SevenNet-l3i5 (machine-learned potential) run on tetragonal BaPtIn3 in I4mm, no. 107 finished: formation energy = -0.6 eV per atom
SCAN run on trigonal InAlMo2O8 in P-3m1, no. 164 finished: formation energy = -2.3 eV per atom
PET-OMAD-S (machine-learned potential) run on triclinic Au2Hg2Sc2TeS5 in P1, no. 1 finished: formation energy = -0.7 eV per atom
optB86b-vdW run on monoclinic Ga3Al2Bi3Sb2 in C2, no. 5 (remark: doubtful: it includes the strain energy of another functional's geometry) finished: formation energy = 0.0 eV per atom
PBEsol run on tetragonal SrPdP in I4_1md, no. 109 finished: formation energy = -1.0 eV per atom
PBEsol run on YZrPSe in R3m finished: formation energy = -1.6 eV per atom
SevenNet-l3i5 (machine-learned potential) run on orthorhombic Ru2NiAl3 in Cmmm, no. 65 finished: formation energy = -0.7 eV per atom
MACE-MPA-0 (machine-learned potential) run on tetragonal Zr8Fe3Ni in P422, no. 89 finished: formation energy = -0.2 eV per atom
BEEF-vdW run on rhombohedral Cs4BeP2 in R-3m, no. 166 finished: formation energy = -0.4 eV per atom
MS0 run on monoclinic KTl3F4 in Pm, no. 6 finished: formation energy = -1.9 eV per atom
r2SCAN run on monoclinic BaSr2CdTe4 in P2/m, no. 10 finished: formation energy = -1.6 eV per atom
PET-OMat-S (machine-learned potential) run on Hf4CN3 in Pmmm finished: formation energy = -1.6 eV per atom
LDA run on tetragonal Mg2ZrAu4Ge in P4/mmm, no. 123 finished: formation energy = -0.4 eV per atom
PBEsol run on Ba2SrCaSe4 in P2/m finished: formation energy = -2.0 eV per atom
PBEsol+D3(BJ) run on orthorhombic SrAl2S2Se2 in Cccm, no. 66 (remark: doubtful: it includes the strain energy of another functional's geometry) finished: formation energy = -1.4 eV per atom
r2SCAN+D3(BJ) run on monoclinic Li6YLuBi4 in C2/m, no. 12 finished: formation energy = -0.8 eV per atom
PBEsol run on orthorhombic Rb2TlNO4 in Imm2, no. 44 finished: formation energy = -0.8 eV per atom
PBEsol run on trigonal MgZnSe2 in P3m1, no. 156 finished: formation energy = -0.9 eV per atom
vdW-DF3-opt1 run on Ag2TeI6 in P-31m finished: formation energy = -0.5 eV per atom
r2SCAN+rVV10 run on NaAcPb2Se4 in I4/mmm finished: formation energy = -1.4 eV per atom
PBEsol run on orthorhombic Pb2GeSi7 in Imm2, no. 44 finished: formation energy = 0.2 eV per atom
HSE06 run on Ba2Au3Ge in Pmm2 finished: formation energy = -0.7 eV per atom
SOGGA run on tetragonal TiNbMoCu5 in P4/mmm, no. 123 finished: formation energy = 0.1 eV per atom
PBEsol run on Sr2LaNbO6 in I4/m finished: formation energy = -3.1 eV per atom
r2SCAN run on In2Al3As3P2 in Imm2 finished: formation energy = -0.5 eV per atom
r2SCAN run on FrYSe2 in R-3m finished: formation energy = -2.0 eV per atom
vdW-DF3-opt2 run on tetragonal MgSc2Zr in P4/mmm, no. 123 finished: formation energy = 0.0 eV per atom
PET-OMat-S (machine-learned potential) run on Rh3Zn2Sb in P-3m1 finished: formation energy = -0.4 eV per atom
HSE06 run on trigonal Hf2Sn2O in P-3m1, no. 164 finished: formation energy = -0.9 eV per atom
LDA run on TiRuCuSn in I-4m2 finished: formation energy = -0.3 eV per atom
r2SCAN run on tetragonal HfNbPd in P4/nmm, no. 129 finished: formation energy = -0.4 eV per atom
MS-B86bl run on tetragonal LiKSO4 in I-4, no. 82 finished: formation energy = -1.8 eV per atom